With r²SCAN, we obtain for Ag2BeSnSe4 in I-4 (carriers: holes, per-atom: 0.1) a superconducting temperature with 0.1 holes per atom in r2SCAN of 0.5 K, a superconducting temperature by anisotropic theory with 0.1 holes per atom in r2SCAN of 0.7 K, an electron-phonon coupling λ with 0.1 holes per atom in r2SCAN of 0.43 and a logarithmic mean energy of the phonons that couple with 0.1 holes per atom in r2SCAN of 9.9 meV.
Calculations on AgCdAlTe3 in C222 (carriers: holes, per-atom: 0.1) with r²SCAN yield a superconducting temperature with 0.1 holes per atom in r2SCAN of 0.0 K, a superconducting temperature by anisotropic theory with 0.1 holes per atom in r2SCAN of 0.1 K, an electron-phonon coupling λ with 0.1 holes per atom in r2SCAN of 0.34 and a logarithmic mean energy of the phonons that couple with 0.1 holes per atom in r2SCAN of 7.4 meV.
Calculations on Hg<sub>3</sub>SeS<sub>2</sub> in No. 5 (carriers: holes, per-atom: 0.1) with r²SCAN yield a superconducting temperature with 0.1 holes per atom in r2SCAN of 0.0 K, a superconducting temperature by anisotropic theory with 0.1 holes per atom in r2SCAN of 0.0 K, an electron-phonon coupling λ with 0.1 holes per atom in r2SCAN of 0.31 and a logarithmic mean energy of the phonons that couple with 0.1 holes per atom in r2SCAN of 6.7 meV.
With r²SCAN, we obtain for ScInS<sub>3</sub> in No. 161 (carriers: holes, per-atom: 0.1) a superconducting temperature with 0.1 holes per atom in r2SCAN of 3.0 K, a superconducting temperature by anisotropic theory with 0.1 holes per atom in r2SCAN of 3.3 K, an electron-phonon coupling λ with 0.1 holes per atom in r2SCAN of 0.59 and a logarithmic mean energy of the phonons that couple with 0.1 holes per atom in r2SCAN of 13.5 meV.